{"formula": "Sr-Zn-Ga compound Sr2Zn6Ga3", "case": "(10-10) slab, approximately 13 Å thick, indexed in the ordered unit cell, with Al on the outermost Ga sites", "xc": "DFT (LDA)", "electronic density of states near the Fermi level (within about 0.2 eV) [states/eV per atom]": 0.425}
{"formula": "Ti4Bi3Sb", "sg": "R3", "xc": "DFT (r2SCAN)", "cell volume per atom [Å^3/atom]": 21.1}
{"formula": "Ba3SrMg8", "sg": "P3m1", "case": "neutral Mg vacancy (site 1 of 4), 36-atom cell, from the pure elements", "xc": "DFT-PBEsol", "E_f [eV]": 0.98}
{"formula": "Ga8Te3Se5", "case": "As substituting for Se (site 1 of 5) in a sheet, 20% As", "xc": "hybrid DFT (HSE06)", "calculated maximum bandgap in the neighbourhood of the Fermi energy [eV]": 1.454, "calculated electronic gap between occupied and empty levels [eV]": 0.000}
{"formula": "Co-Cu compound CoCu", "sg": "P3m1", "xc": "DFT-PBEsol", "a-axis length [angstrom]": 2.478, "lattice parameter c [angstrom]": 16.32}
{"formula": "HfFeGe (hafnium iron germanide)", "sg": "I4/mmm", "xc": "optB86b-vdW", "magnetization M [μ_B/atom]": 0.65}
{"formula": "F2 O1 Sn2", "sg": "C2/m", "case": "neutral oxygen monovacancy (V_O), 30-site supercell, all Δμ = 0 relative to the elemental phases", "xc": "DFT (LDA)", "remark": "doubtful: it includes the strain energy of another functional's geometry", "E_f [eV]": 4.33}
{"formula": "H1 Se2 Ta1", "sg": "R3m", "case": "two-dimensional crystal, 3-layer", "xc": "DFT (LDA)", "energy of cleavage [J m-2]": 0.19}